First-principles data

| Compound | Symmetry | System | Theory | Remark | Result |
|---|---|---|---|---|---|
| Ru(0001) with 8.9 F per nm² on its terrace | - | etch step *RuO + *F → RuOF(g) (the Ru is an adatom, and takes F from the terrace), 1.01 nm² cell | RPBE//r2SCAN+rVV10 | not checked against measurements; a structure isn't fully relaxed; its electronic state is in doubt; the open-shell product is less sure | desorption energy (E$_{des}$) of the gas-phase product 3.20 eV |
| gas-phase ion-pair formation e⁻ + Hf(NMe2)2(OEt) → Hf(NMe2)2⁺ + OEt⁻ + e⁻ | - | - | PBE0-D3(BJ)//ωB97X-D3(BJ) | not checked against measurements | thermodynamic energy threshold E$_{thr}$ at 0 K 9.04 eV |
| single Mg atom on unsupported 1H-phase WSe$_2$ monolayer with a W vacancy and three of the Se atoms bonded to it also missing, cut from the upper face | - | - | RPBE on r2SCAN+rVV10 geometries | not checked against measurements; leaving the opening costs more | through-sheet diffusion barrier from above, starting at the landing site 0.38 eV; E$_a$ for penetration of the sheet from below, from the landing site 0.02 eV |
| ZnO:Li,Sc (25 and 25 cat%, respectively), layered hexagonal structure with the layers fixed flat | - | fully relaxed Zn$_{24}$Li$_{12}$Sc$_{12}$O$_{48}$ supercell, one special quasi-random structure | HSE06 on r2SCAN+rVV10 geometries | not checked against measurements | valence band offset relative to the wurtzite phase (anion-aligned) 0.21 eV; ΔE$_c$ relative to wurtzite (anion-aligned) 0.06 eV |
| single Nb adatom on 1 ML pseudomorphic Nb/Ta(110) | - | - | transition-state theory on RPBE with r2SCAN+rVV10's prefactor | not checked against measurements; functionals disagree on its spin; the added element's arrangement is assumed | adatom hop rate per path along the easy diffusion direction at 25 °C 4.1e+07 s⁻¹; adatom hop rate per path along the easy diffusion direction at 100 °C 3.6e+08 s⁻¹; adatom hop rate per path along the easy diffusion direction at 250 °C 4.2e+09 s⁻¹; adatom hop rate per path along the easy diffusion direction at 400 °C 1.7e+10 s⁻¹ |
| single Mg adatom on bare α-quartz SiO2(0001), closed by siloxane bridges | - | - | r2SCAN+rVV10 | - | d$_{TS}$(ad–O), shortest, lowest-barrier hop 3.89 Å; h$_{TS}$ of the easiest hop (zero at the clean surface's outermost atom) 3.56 Å; Bader charge in the transition state (TS) of the easiest hop 0.04 e; absolute Hirshfeld spin moment of the adatom at the saddle point of the easiest hop 0.00 μB |
| the reaction TiI4* + H* → TiI3* + HI* on N/Ti-terminated TiN(100) | - | - | harmonic transition-state theory on optB88-vdW//rev-vdW-DF2 | the same calculation in rev-vdW-DF2 missed its lab check on barriers; a lower path, on which other bonds change too, may exist; DFT didn't follow the whole path | log10(k$_{rev}$/s⁻¹) at 300 °C, per site at unit coverages 7.2 |
| h-BN-like GaN with 8.33% Lu substitution on the cation sublattice, layers constrained to be planar | - | 0% biaxial strain relative to the wurtzite phase's (0001) plane, one Ga$_{44}$Lu$_4$N$_{48}$ SQS cell | DFT (PBEsol) | not checked against measurements | energy above the wurtzite film 489.3 meV per formula unit |
| Ga$_{0.75}$Sc$_{0.25}$N (wurtzite), Al content 8.33% of cation sites | - | zero stress, one Ga$_{32}$Sc$_{12}$Al$_4$N$_{48}$ SQS supercell, coherent switching path through the planar layered-hexagonal structure | DFT-LDA | the same calculation in r2SCAN+rVV10 missed its lab check; real films switch at far lower fields | intrinsic switching field from the maximum slope of the energy path, forward 23.4 MV/cm; E$_c$,int from the path's maximum slope, backward direction 23.6 MV/cm |
| cubic BAs | - | P interstitial | HSE06 hybrid DFT | a lower state may be missing; not converged with the cell's size; a charge may not be stable; this method missed its lab check | ε(0/-1) − E$_v$ 0.80 eV; E$_c$ − ε(0/-1) 1.03 eV |
| Mg-Si co-doped wurtzite AlN with 25% Mg and 25% Si on the cation sites | - | no applied stress, one quasirandom Al$_{24}$Mg$_{12}$Si$_{12}$N$_{48}$ supercell, lowest-energy route found for polarity inversion of 48 f.u., path unconstrained | HSE06 on r2SCAN+rVV10 geometries | - | calculated band gap (at the transition state) 3.71 eV |
| P21/c monoclinic phase of HfO$_2$ with Gd dopants at 6.25% of cation sites and charge-neutralizing O vacancies at 1.56% of sites | - | on a (001) polar-phase template at +2% epitaxial strain, in its own energetically favored orientation, one Hf$_{30}$Gd$_2$O$_{63}$ quasirandom configuration | r2SCAN+rVV10 | not checked against measurements | direction-averaged clamped-strain static permittivity 17.2; low-frequency clamped dielectric constant normal to the film, long and twofold axes in-plane 19.3; ⟨ε$_∞$⟩ 4.50; smallest principal component of the clamped static dielectric tensor 14.7; intermediate principal static dielectric constant (strain-clamped) 17.4; largest principal static dielectric constant at fixed strain 19.4 |
| Mo(110) with 3.6 F per nm² on its terrace | - | etch step *MoO2F + *F → MoO2F2(g) (the Mo is an adatom, and takes F from the terrace), 1.12 nm² cell | transition-state theory on r2SCAN+rVV10 | not checked against measurements; the products lie above the transition state | log10 of the barrier-crossing rate constant in s⁻¹ from the initial state, 25 °C 0.0; log10 of the barrier-crossing rate constant in s⁻¹ from the initial state, 250 °C 5.5; log10 of the barrier-crossing rate constant in s⁻¹ from the initial state, 600 °C 8.4 |
| ruthenium interstitial in amorphous HfAl$_2$O$_5$ | - | total cell charge +3, mean over cells of the lowest-energy site | r2SCAN meta-GGA | this method missed its lab check; a learned potential made the glass | nearest-neighbour distance from Ru 1.89 Å |
| InGaZnO$_4$ | P2/m, No. 10 | O vacancy paired with antisite Ga on the Zn sublattice, cation-ordered structure, O site coordinated by 3 In + 1 Zn, average distance 2.12 Å, total magnetic moment 1 μB for q = +2 and 0 μB for q = +1, metastable configuration for q = +1 | DD-r2SCAN | one charge is never the lowest (negative U); the pair isn't bound at some charges; such values missed their lab check | vertical photoluminescence energy for electron capture at charge +2 0.27 eV; vertical absorption energy for exciting an electron from the defect at charge +1 to the conduction band 2.93 eV; vertical emission energy for radiative hole capture at charge state +1 1.15 eV; vertical excitation energy from the VBM to the defect level, initial charge state +2 3.81 eV |
| missing O atom near the interface of amorphous Al$_2$O$_3$ with amorphous InGaZnO$_4$ | - | 2.0 Å into the amorphous Al2O3 from interface 2, total charge +1, reaction: H in the O vacancy → the vacancy + H on a nearby anion | HISS | one path at one site in one model; an end point may not be fully relaxed; not checked against measurements | forward energy barrier 2.93 eV; reverse reaction barrier 0.63 eV; reaction energy 2.30 eV |
| amorphous WO3 with 4.1 OH per nm² (a model of tungsten's native oxide) | - | reaction Hf(NMe2)4 → Hf(NMe2)3* + NMe2* (Hf(NMe2)4 = tetrakis(dimethylamido)hafnium), 1.46 nm² cell, gas at 10 Pa | transition-state theory on HSE06-D3(BJ)//r2SCAN+rVV10 | r2SCAN+rVV10 missed its lab check on sticking probabilities; a lower path may exist; one patch of a glass that a learned potential made; the product can fall back, so it assumes a further step that takes 1 s; with estimated vibrations | log10 of net reaction events per site per second at 150 °C, disregarding competing reactions 0.3; log10 of net reaction events per site per second at 250 °C, disregarding competing reactions -2.8; log10 of net reaction events per site per second at 350 °C, disregarding competing reactions -5.4; log10 of net reaction events per site per second at 450 °C, disregarding competing reactions -7.2 |
| an extra W atom in amorphous Ni50Ta50 | - | relaxed from the largest voids, mean over sites | r2SCAN meta-GGA | not checked against measurements; a learned potential made the glass | heat of solution relative to bulk W 1.31 eV; solution energy at the easiest hop's saddle against bulk W 2.79 eV |
| P21/c Hf$_{0.5}$Zr$_{0.5}$O$_2$ with 9.38% of the cations replaced by Ce | - | fully relaxed Zr$_{15}$Hf$_{14}$Ce$_3$O$_{64}$ supercell, one special quasi-random structure | DFT (PBEsol) | not checked against measurements | energy above the polar orthorhombic phase (Pca2_1) -35.2 meV per formula unit |
| amorphous Si3N4 with 4.3 F and 4.3 NH per nm² | - | etch step (*N)3SiF + H2O(g) → (*N)2SiF(OH) + *NH (H2O breaking the Si-N back bond), at the Si that starts bonded to F at 1.58, N at 1.73, N at 1.77 and N at 1.80 Å, whose 1.80 Å bond breaks, 1.16 nm² cell | r2SCAN+rVV10 | its edge-sharing tetrahedra may be unusually reactive; one patch of a glass that a learned potential made; one site of one small amorphous model; the surface is metastable, as it has a lower form | Si–O distance of the newly created bond at the product geometry 1.63 Å; N–H distance of the newly created bond at the product geometry 1.02 Å |
| P21/c monoclinic phase of Hf$_{0.5}$Zr$_{0.5}$O$_2$ with Sc dopants at 6.25% of cation sites and charge-neutralizing O vacancies at 1.56% of sites | - | on a (001) polar-phase template at -3% epitaxial strain, in its own energetically favored orientation, one Hf$_{15}$Zr$_{15}$Sc$_2$O$_{63}$ quasirandom configuration | r2SCAN meta-GGA | not checked against measurements | minimum pseudocubic lattice parameter 4.899 Å; median of the three pseudocubic lattice parameters 5.099 Å; largest pseudocubic lattice parameter 5.430 Å |
| TiSi$_2$ | Fddd, No. 70 | isolated 1.7 nm thick (001) slab, a < b < c, 8 atomic layers thick, T = 300 K, transport along [1$\bar{1}$0] | RPBE on rescaled r2SCAN geometries | not checked against measurements | width-normalized ballistic conductance 10.5 G₀/nm; specific ballistic conductance G$_b$/A 0.473 ×10¹⁵ S/m²; area-normalized ballistic conductance relative to bulk 0.771; bulk-normalized conductivity (CRTA, same τ as bulk) 0.503 |
| bilayer of a-HfO$_2$ on top of a-Al$_2$O$_3$ | - | Hf atom (bonded to 6 O at 2.04 to 2.24 Å; 2.3 Å from the defect's centre; 3.7 Å into the amorphous HfO2 from the interface) at an O vacancy (charge +1; spin moment 1 μB; 4.1 Å into the amorphous HfO2 from the interface) in a stack | PBEsol ΔSCF on HSE06 geometries | atoms' shifts narrowly missed their lab check; one small model of the interface; includes a wider rearrangement of the stack; the frozen core made Hf's shifts 21% too large in test molecules | initial-state component of the Hf 4f binding-energy shift, referenced to the average peak position inside the pristine a-HfO$_2$ 0.13 eV |
| perovskite SrTiO$_3$:Ba (4 Ba_Sr per 8 f.u.) | - | one quasi-random cell, (111) film at +2% biaxial strain, space group Cc, pseudocubic axes a ≤ b ≤ c | PBEsol on r2SCAN+rVV10 geometries | not checked against measurements; for one orientation of the dopants | ⟨Z*$_{aa}$⟩ of Sr 2.59 e; average Born effective charge of Sr along the b axis 2.59 e; mean Born effective charge Z*$_{cc}$ of Sr 2.59 e; ⟨Z*$_{aa}$⟩ of Ba 2.77 e; average Born effective charge of Ba along the b axis 2.76 e; mean Born effective charge Z*$_{cc}$ of Ba 2.76 e |